Calculated properties

Manganese impurity atoms dissolved in hexagonal niobium nitride (P-6m2) (rich limits set by the pure elements or spontaneous vacancies, ignoring other compounds) was studied in optB86b-vdW on r²SCAN geometries (remark: the same calculation in r2SCAN missed its lab check; this route is in doubt), where its equilibrium E<sub>a</sub> for N-vacancy-assisted diffusion from the ground-state site, Nb-rich equals 6.72 eV and its N-rich equilibrium activation enthalpy of diffusion via V_N, with its most stable site as the zero of energy equals 14.74 eV.